Q: What does PET-OMat-S+D3(BJ) (machine-learned potential) give for a neutral selenium vacancy defect (Vac_Se) in In2SeS [R3m, No. 160] (relative to the pure elements, supercell of 28 atoms)?
A: The formation enthalpy is 2.0 eV.

Task: estimate the optB88-vdW result for a sheet of BiSbBr6 [R3] (3 layers).
Answer: cleavage energy 0.3 J m-2

Task: estimate the PET-OMat-S (machine-learned potential) result for ZnSiPAs [R3m, No. 160].
Answer: lowest Γ-point phonon frequency excluding acoustic modes (imaginary reported as negative) 76.01 cm⁻¹

Q: What does LDA give for a film, in (10-10) orientation, of CuAuSb2 (~11 Å thick, outermost Sb replaced by Pb)?
A: The electron work function is 3.9 eV.

Q: What does PBE+D3 give for As substituting for Se (site 3 of 3) in InGa3Se3S [P3m1] (1 in 12) (remark: doubtful)?
A: The computed widest band gap in the vicinity of the Fermi level is 0.279 eV.

Q: What does r2SCAN give for Mo2NbCN2 [P3m1, No. 156]?
A: The mean density of states in a window of roughly ±0.2 eV centred on E_F is 0.322 states/eV per atom.

Q: What does PBE give for FeNi3 [I4/mmm, No. 139]?
A: The lattice constant a is 3.541 Å and the length of lattice vector c is 7.080 Å.

Task: estimate the PET-OMat-S+D3(BJ) (machine-learned potential) result for ZnMgCl4 [C2/m, No. 12].
Answer: V/N 22 Å³ per atom

Q: What does LDA give for TiGeO4 [Pnc2]?
A: The computed widest band gap in the vicinity of the Fermi level is 2.451 eV and the computed HOMO-LUMO energy gap ΔE_HL is 2.451 eV.

Task: estimate the PBEsol result for the (100) facet of PdPtSi [C2/m, No. 12] (9.8 Å slab).
Answer: average nearest-neighbor distance 2.399 Å, film thickness t from the outermost nuclear positions 7.781 Å and minimum interatomic distance 2.348 Å

Task: estimate the HSE06@PBE result for an atomically thin sheet of BiSb3SeTe5 [Cm, No. 8] (2 monolayers).
Answer: electron affinity χ 4.2 eV

Q: What does r2SCAN give for an atomically thin sheet of indium monotelluride?
A: The E_vac − E_VBM is 5.7 eV.

Q: What does PBE give for the (100) facet of NiPtGe2 [Pmn21, No. 31] (3.7 Å slab)?
A: The total DOS at the Fermi energy is 0.398 states/eV per atom.

Q: What does PBEsol give for oxygen-site nitrogen (N_O) (site 5 of 5) in TiHfZr2Ba4O12 [I4mm, No. 107] (with 4.17% nitrogen)?
A: The cell spin magnetic moment is 0.999 μB and the maximum local spin moment is 0.409 μB.

Q: What does RPBE give for the (001) facet of monoclinic silver carbonate (10.0 Å slab)?
A: The E_vac − E_VBM is 5.8 eV.

Q: What does PBEsol0 give for Mg3ZnO4 [P4/mmm]?
A: The computed widest band gap in the vicinity of the Fermi level is 4.931 eV and the computed HOMO-LUMO energy gap ΔE_HL is 4.931 eV.